Calculated properties

Task: estimate the DFT (r2SCAN) result for CePtN in Cmcm.
Answer: total magnetic moment per atom 0.00 μB/atom